According to MS-B86bl, ZrCuGa (space group F-43m, cubic) has a DOS within ~0.2 eV of E_F of 0.090 states/eV per atom.